Computed values

crystal & space group & system & functional & result \\
\hline
gold indium plutonium oxide (AuIn$_{2}$PuO$_{8}$) & C2/m & 197Au Mössbauer resonance & r²SCAN & quadrupole splitting ΔE$_{Q}$ of Au 0.61 mm/s; main component V$_{zz}$ of the EFG tensor at Au 5.37 ×10²¹ V/m²; electric field gradient asymmetry η at the gold nucleus 0.68 \\
Tl3IrCl6 & P21/c & 193Ir Mössbauer spectrum & r2SCAN+rVV10 & quadrupole splitting ΔE$_{Q}$ of Ir 0.22 mm/s; main component V$_{zz}$ of the EFG tensor at Ir 1.25 ×10²¹ V/m²; electric field gradient asymmetry η at the iridium nucleus 0.92 \\
Sr-Ca-Au-Zn compound SrCaAuZn & Amm2 & 197Au Mössbauer resonance & r²SCAN & quadrupole splitting ΔE$_{Q}$ of Au 2.40 mm/s; main component V$_{zz}$ of the EFG tensor at Au 22.6 ×10²¹ V/m²; electric field gradient asymmetry η at the gold nucleus 0.05 \\
gold niobium sulfide (AuNb$_{2}$S$_{6}$) & C2/m & 197Au Mössbauer resonance & r2SCAN+rVV10 & quadrupole splitting ΔE$_{Q}$ of Au 1.61 mm/s; main component V$_{zz}$ of the EFG tensor at Au 15.1 ×10²¹ V/m²; electric field gradient asymmetry η at the gold nucleus 0.22 \\